| Crystal | Symmetry | Method | Energy below which phonons contribute half of the electrical resistivity at 77 K [meV] |
|---|---|---|---|
| hafnium molybdenum arsenide (HfMoAs) | P-62m | PBEsol+SOC | 15 |